Calculated properties

Formula	Case	Functional	Remark	Quadrupole coupling C_Q of ¹⁷O [MHz]
low-density a-InGaZnO4 (ρ = 5.53 g/cm³)	O atom (bonded to 3 In; 3.07 Å from the defect) at an O vacancy (charge +2; the missing O was bonded to 2 In and 2 Zn; nearest metals In at 2.0 Å, Zn at 2.5 Å, In at 2.6 Å, Zn at 3.1 Å and Zn at 3.3 Å)	LAK on r²SCAN geometries	such values missed their lab check; a learned potential made the glass; includes a lasting rearrangement of the glass	4.51